Calculated properties

free-standing slab model of the (011) surface of polar orthorhombic Pmn2_1 HfO2 containing 5 cation layers, indexed on a 3.4 × 5.1 × 3.8 Å cell, with 2 H2O taken up on each face per 43 Å² cell, faces named by its polarization as cut by r²SCAN+rVV10 (remark: not checked against measurements; the film left that phase as it relaxed, and what it became depends on the search) -> change from the bulk in the spacing between cation layers 1 and 2 (counted from the polarization's positive face) 3.1 %, change from the bulk in the spacing between cation layers 2 and 3 (counted from the polarization's positive face) 3.5 %, change from the bulk in the spacing between cation layers 3 and 4 (counted from the polarization's positive face) 3.3 %, change from the bulk in the spacing between cation layers 4 and 5 (counted from the polarization's positive face) 2.9 %
a free-standing (111) film of 3 cation layers cut from polar orthorhombic (Pca21) Hf0.5Zr0.5O2, polar axis c, Hf and Zr in alternate planes, with 4 × (O replaced by 2 F) on each face per 45 Å² cell by r²SCAN+rVV10 (remark: not checked against measurements; it may have no barrier to the lower form; only metastable) -> change from the bulk in the spacing between cation layers 1 and 2 (counted from the polarization's positive face) 5.2 %, change from the bulk in the spacing between cation layers 2 and 3 (counted from the polarization's positive face) 6.1 %
free-standing (011) slab of polar orthorhombic (Pca21) ZrO2 with 8 cation layers, polar axis [001], F-substituted surfaces, 2 O per 38 Å² on each face exchanged for 2 F apiece by r²SCAN+rVV10 (remark: not checked against measurements; it may have no barrier to the lower form; only metastable) -> change from the bulk in the spacing between cation layers 1 and 2 (counted from the polarization's positive face) -6.0 %, change from the bulk in the spacing between cation layers 2 and 3 (counted from the polarization's positive face) 2.7 %, change from the bulk in the spacing between cation layers 3 and 4 (counted from the polarization's positive face) 0.4 %, change from the bulk in the spacing between cation layers 4 and 5 (counted from the polarization's positive face) 1.2 %, change from the bulk in the spacing between cation layers 5 and 6 (counted from the polarization's positive face) 0.2 %, change from the bulk in the spacing between cation layers 6 and 7 (counted from the polarization's positive face) 0.5 %